First-principles data

When a Ni(Au) center in AgAuO (space group Cmme, No. 67) (1 in 8) is calculated with B3LYP, the total spin moment m_s of the cell is 1 Bohr magnetons and the max. atomic spin moment m_s is 0.929 Bohr magnetons.
When a two-dimensional (2D) nanosheet of Ga₃SeS₂ (space group C2/m, No. 12) (2 layers) is calculated with PBE+D3(BJ), the EA is 3.94 eV.
When the (112̄0) face of thallium bismuth disulfide (TlBiS₂) (space group R3̄m, No. 166) (6.2 Å film) is calculated with GGA-PBE, the surface energy γ is 0.50 J m⁻².
We ran GGA-PBEsol on Nb7W (space group Im-3m) and found that its mean atomic volume is 17.2 Å^3/atom.